BaSrHf3O8 (Cm) / HSE06 / average distance from the O site to its first coordination shell: 2.133 Å